DFT results

- Pt5Se6Te4 in P3m1, no. 156, substitutional sulfur on the selenium site (site 4 of 6), 1 in 18: r2SCAN+D3(BJ) density of electronic states g(E) within roughly 0.4 eV on either side of the Fermi level 0.301 states/eV per atom
- Sr3Ag8Sn in Cm, no. 8: BEEF-vdW density of electronic states g(E) within roughly 0.4 eV on either side of the Fermi level 0.422 states/eV per atom
- Nb2IrRh in P4/mmm, Ni substituting for Rh, 25% Ni: PBEsol density of electronic states g(E) within roughly 0.4 eV on either side of the Fermi level 0.807 states/eV per atom
- Ca2Rh2In7Sn in Pmm2, no. 25, middle pair: PBEsol density of electronic states g(E) within roughly 0.4 eV on either side of the Fermi level 0.282 states/eV per atom
- 1T-TiSe2 in P-3m1, no. 164: HLE17 density of electronic states g(E) within roughly 0.4 eV on either side of the Fermi level 0.393 states/eV per atom
- TaWN2 in Cmc2_1, no. 36: PBEsol density of electronic states g(E) within roughly 0.4 eV on either side of the Fermi level 0.398 states/eV per atom
- TiPtAl5 in P4/mmm, no. 123: TM density of electronic states g(E) within roughly 0.4 eV on either side of the Fermi level 0.478 states/eV per atom
- ThRuSi3 in I4mm, no. 107: MS1 density of electronic states g(E) within roughly 0.4 eV on either side of the Fermi level 0.364 states/eV per atom